Calculated properties

Task: estimate the TASK result for GaCo2LiO4 (I-42m) (remark: not the ground state).
Answer: theoretical band gap 0.97 eV

Task: estimate the PBEsol result for TlY2RbTe4 (P-6m2).
Answer: lowest optical phonon at the zone centre (negative if imaginary) 31.85 cm⁻¹, mean electronic relative permittivity 8.347, mean lattice thermal conductivity at 300 K 1.093 W/(m K), lattice thermal conductivity across the c axis at 300 K 1.326 W/(m K), lattice thermal conductivity along the c axis at 300 K 0.627 W/(m K) and mean lattice thermal conductivity at 300 K with a single isotope of each element 1.096 W/(m K)

Q: What does PBEsol give for MgSrBaAs2 (Cm)?
A: The volume is 29.9 Å³ per atom.

Task: estimate the HISS result for WSc2Y4O12 (P1) (remark: doubtful).
Answer: hole mass (harmonic mean over directions) 3.098 m_e

Q: What does DD-r2SCANH give for Sr3BeN2O (P4/mmm) (on the lattice of Ca3BeN2O)?
A: The theoretical band gap is 2.39 eV.

Task: estimate the r2SCAN result for Bi2O2Se (I4/mmm) (remark: without LO-TO splitting).
Answer: highest zone-center phonon frequency 435 cm⁻¹

Task: estimate the LDA result for SrRuCoAs2 (I-4m2).
Answer: volume 18.0 Å³ per atom

Q: What does PET-OMat-S (machine-learned potential) give for Al2Ni3PdTi2 (P-4m2) (+4.5% shear strain between [001] and [100]) (remark: without LO-TO splitting)?
A: The highest zone-center phonon frequency is 345 cm⁻¹.

Q: What does MS2 give for chalcopyrite InAuTe2 (remark: doubtful: it includes the strain energy of another functional's geometry)?
A: The formation energy is -0.18 eV per atom.

Task: estimate the r2SCAN result for Cd2RbCsP2 (P-3m1).
Answer: hole mass (harmonic mean over directions) 0.133 m_e

Q: What does PBEsol give for Al2GaScN4 (Cmmm)?
A: The mean electron effective mass is 0.52 electron masses.

Task: estimate the PET-OMat-S (machine-learned potential) result for Ti2VSi6 (C222) (remark: without LO-TO splitting).
Answer: highest zone-center phonon frequency 406 cm⁻¹

Q: What does PBEsol give for Ga4NAs2Sb (I-4) (remark: without LO-TO splitting)?
A: The highest zone-center phonon frequency is 506 cm⁻¹.

Q: What does DD-RSH-CAM give for Be3ZnSeTe3 (R3m)?
A: The theoretical band gap is 2.71 eV.

Task: estimate the r2SCAN result for LaPt2Ag3 (P6/mmm).
Answer: resistivity at 300 K 11.3 μΩ cm

Task: estimate the r2SCAN+rVV10 result for VRuIrGa (F-43m).
Answer: volume 13.6 Å³ per atom